We ran r²SCAN+rVV10 on the reaction Si-O + HBr → Si-Br + H-O of one molecule with one Si-O bond in B/P co-doped amorphous silica (3 B and 2 P per 14 Si, Si₂₈B₆P₄O₇₅ supercell) (at a typical Si–O–Si linkage of 141°, breaking bond 1.63 Å, target Si bonded to 4 O, leaving O to 2 Si) (remark: barely checked against measurements; the glass is a bond-switching model; probably about 0.2 eV too low, to judge by coupled cluster on molecules) and found that its E(TS) − E(free molecule) − E(empty glass) is 1.73 eV and its activation barrier ΔE‡ referenced to the molecule's most stable precursor state at the bond is 1.81 eV.
We ran PBEsol ΔSCF on r²SCAN+rVV10 geometries on an O atom (in C3H9OSi; bonded to C and Si; accepting an H bond from O) of the adsorbed product of the step O-H* + SiHMe(OEt)2 → O-SiHMe(OEt)* + EtOH on amorphous SiO2 with 4.1 OH per nm² (coverage 0.69 per nm²) (remark: not checked against measurements; one small patch, and a learned potential made the glass; the surface is metastable, as it has a lower form; the product may have lower forms) and found that its core-level O 1s binding-energy shift (relative to O bonded to C and Si in gaseous SiHMe(OEt)2) is 0.46 eV.